## amorphous In-Ga-Zn-O (In:Ga:Zn = 2:1:3), O atom (bonded to 1 In and 2 Ga; 2.87 Å from the defect) at an O vacancy holding one H (charge -1; as H on metal; the missing O was bonded to 1 Ga and 3 Zn; nearest metals Ga at 1.8 Å, Zn at 1.9 Å, Zn at 2.5 Å, Zn at 2.9 Å and Zn at 3.3 Å)
LAK on r²SCAN geometries results
remark: such values missed their lab check; a learned potential made the glass; it may ionize in a larger cell; metals trap two of the electrons, and in HSE06 such forms are almost never as stable as charge +1
quadrupole coupling C_Q of ¹⁷O: 4.08 MHz